DFT results

sphalerite-structure ZnO:(Li,Al) with 8.33 at.% Li and 8.33 at.% Al relative to all cations, cell and ions relaxed to zero stress, single Zn₄₀Li₄Al₄O₄₈ SQS cell by DFT-PBEsol (remark: not checked against measurements) -> lattice constant a 4.513 Å
wurtzite-type ZnO with manganese substituted on 16.7% of the cation sites, cell and ions relaxed to zero stress, single Zn₄₀Mn₈O₄₈ SQS cell by DFT-PBEsol (remark: not checked against measurements) -> lattice constant a 3.245 Å, cell parameter c 5.244 Å